Simulation summary

Y2Si3 (space group Fdd2), on the lattice of Sc2Si3 by r2SCAN → mean density of states in a window of roughly ±0.2 eV centred on E_F 0.319 states/eV per atom